Relaxed structures from a DFT study of one Cr atom on free-standing pristine monolayer h-BN, at 2% biaxial tension

They can include metastable forms and reference structures, such as a clean host or a free molecule. Learned potentials proposed many of the starting structures, and made any amorphous part.

A slab (B36CrN36, net moment 4 μB), relaxed in r2SCAN+rVV10:
73
Lattice="15.2964 0 0 -7.6482 13.247 0 0 0 14" pbc="T T F"
N 1.294 0.726 5.712
N 3.841 0.726 5.714
N 6.39 0.726 5.715
N 8.938 0.726 5.714
N 11.486 0.726 5.712
N 14.038 0.726 5.729
B 0.025 1.467 5.722
B 2.569 1.463 5.715
B 5.116 1.462 5.716
B 7.664 1.462 5.716
B 10.211 1.463 5.715
B 12.754 1.467 5.722
N 0.017 2.936 5.712
N 2.566 2.934 5.715
N 5.115 2.934 5.716
N 7.664 2.934 5.716
N 10.213 2.934 5.715
N 12.762 2.936 5.712
B -1.258 3.673 5.714
B 1.294 3.672 5.715
B 3.841 3.671 5.716
B 6.39 3.67 5.716
B 8.938 3.671 5.716
B 11.486 3.672 5.715
N -1.258 5.142 5.713
N 1.292 5.143 5.714
N 3.841 5.142 5.716
N 6.39 5.142 5.716
N 8.939 5.142 5.716
N 11.488 5.143 5.714
B -2.534 5.879 5.715
B 0.017 5.879 5.715
B 2.566 5.878 5.716
B 5.115 5.878 5.716
B 7.664 5.878 5.716
B 10.213 5.878 5.716
N -2.533 7.35 5.715
N 0.016 7.35 5.715
N 2.566 7.35 5.715
N 5.115 7.349 5.716
N 7.664 7.349 5.716
N 10.214 7.35 5.715
B -3.808 8.086 5.716
B -1.258 8.086 5.715
B 1.291 8.086 5.716
B 3.84 8.085 5.716
B 6.39 8.084 5.716
B 8.939 8.085 5.716
N -3.808 9.557 5.715
N -1.258 9.558 5.715
N 1.291 9.557 5.715
N 3.84 9.557 5.714
N 6.39 9.557 5.715
N 8.94 9.557 5.714
B -5.082 10.293 5.715
B -2.533 10.293 5.715
B 0.016 10.293 5.715
B 2.565 10.293 5.715
B 5.114 10.29 5.715
B 7.665 10.29 5.715
N -5.082 11.765 5.713
N -2.533 11.765 5.715
N 0.016 11.765 5.715
N 2.565 11.765 5.713
N 5.113 11.763 5.712
N 7.666 11.763 5.712
B -6.355 12.5 5.714
B -3.807 12.501 5.715
B -1.258 12.501 5.716
B 1.29 12.501 5.715
B 3.838 12.5 5.714
B 6.39 12.491 5.722
Cr 14.032 0.718 8.288

A slab (B36CrN36, net moment 4 μB), relaxed in r2SCAN+rVV10:
73
Lattice="15.2964 0 0 -7.6482 13.247 0 0 0 14" pbc="T T F"
N 1.265 0.741 5.729
N 3.817 0.741 5.713
N 6.365 0.741 5.716
N 8.913 0.741 5.716
N 11.462 0.741 5.715
N 14.009 0.741 5.712
B -0.018 1.482 5.723
B 2.549 1.482 5.723
B 5.092 1.478 5.716
B 7.639 1.477 5.717
B 10.187 1.477 5.717
B 12.734 1.478 5.715
N 5.09 2.949 5.716
N 7.639 2.949 5.717
N 10.188 2.949 5.717
N 12.736 2.949 5.716
N -0.011 2.951 5.712
N 2.541 2.951 5.713
B -1.287 3.687 5.715
B 1.265 3.688 5.714
B 3.817 3.687 5.716
B 6.365 3.685 5.717
B 8.913 3.685 5.717
B 11.461 3.685 5.717
N -1.285 5.157 5.715
N 1.265 5.157 5.714
N 3.815 5.157 5.715
N 6.364 5.157 5.717
N 8.913 5.157 5.717
N 11.462 5.157 5.717
B -2.56 5.893 5.717
B -0.01 5.893 5.716
B 2.54 5.893 5.716
B 5.09 5.893 5.717
B 7.639 5.892 5.717
B 10.188 5.892 5.717
N -2.559 7.364 5.716
N -0.01 7.364 5.716
N 2.54 7.364 5.716
N 5.089 7.364 5.716
N 7.638 7.364 5.717
N 10.188 7.364 5.717
B -3.834 8.099 5.717
B -1.284 8.1 5.717
B 1.265 8.101 5.716
B 3.814 8.1 5.717
B 6.364 8.099 5.717
B 8.913 8.099 5.717
N -3.833 9.571 5.716
N -1.284 9.572 5.716
N 1.265 9.572 5.716
N 3.814 9.572 5.716
N 6.363 9.571 5.715
N 8.913 9.571 5.716
B -5.108 10.305 5.716
B -2.559 10.307 5.716
B -0.01 10.308 5.717
B 2.54 10.308 5.716
B 5.089 10.307 5.716
B 7.638 10.305 5.716
N -5.107 11.778 5.713
N -2.559 11.78 5.714
N -0.01 11.78 5.716
N 2.54 11.78 5.716
N 5.089 11.78 5.714
N 7.637 11.778 5.713
B -6.383 12.506 5.723
B -3.831 12.515 5.715
B -1.283 12.516 5.716
B 1.265 12.516 5.717
B 3.813 12.516 5.716
B 6.361 12.515 5.714
Cr 1.242 0.755 8.288
